Q: What does r2SCAN+rVV10 give for Hf4NO [P21/c]?
A: The energy of formation is -1.67 eV per atom.

Task: estimate the r2SCAN result for Cd2InLiS4 [Pmn21].
Answer: energy of formation -0.97 eV per atom